First-principles data

- Ni6Au2Sn9Pb3 (space group Pm): DFT-HSE06 (remark: doubtful: it includes the strain energy of another functional's geometry) excess enthalpy over a mechanical mixture of R-3m Ni3AuSn6 and R-3m Ni3AuPb6 14.56 meV atom⁻¹